When Cd3Zn3SSe5 (space group P3m1) is calculated with vdW-DF-cx, the hole eff. mass (directional harmonic avg.) is 0.279 mₑ. When Mg2CdZnS4 (space group P3m1) ((0001) in-plane biaxial strain of -1.2%) is calculated with TASK, the hole eff. mass (directional harmonic avg.) is 0.754 mₑ. We ran DFT-PBEsol on gahnite (zinc aluminate) (uniaxial strain ε = +1% along [110]) (remark: doubtful) and found that its hole eff. mass (directional harmonic avg.) is 0.938 mₑ. When B7As3Sb4 (space group R3) (-3.6% equibiaxial strain in (0001), other strain components zero) is calculated with GLLB-SC, the hole eff. mass (directional harmonic avg.) is 0.246 mₑ. We ran DFT-r2SCAN on Ga3AlN3P (space group Pm) (remark: doubtful: the gap is so narrow that the bands may be inverted) and found that its hole eff. mass (directional harmonic avg.) is 0.357 mₑ. We ran DFT-PBEsol on Pb2Mg6Se4Te3S (space group Fmm2) and found that its hole eff. mass (directional harmonic avg.) is 1.909 mₑ. When NaNbO2 (space group P-6m2) is calculated with LAK, the hole eff. mass (directional harmonic avg.) is 0.784 mₑ. We ran DFT-PBEsol on Zn4Sn3SiP8 (space group C2) ((001) in-plane biaxial strain of +2.4%) and found that its hole eff. mass (directional harmonic avg.) is 0.163 mₑ, its strain energy is 11.70 meV/atom and its avg. in-plane stress (+ = tension) is 3.638 GPa.